Q: What does WC give for V2AsP in Amm2 (remark: doubtful: it includes the strain energy of another functional's geometry)?
A: The mixing energy relative to VP and VAs in the P63/mmc structure is 7.827 meV/atom.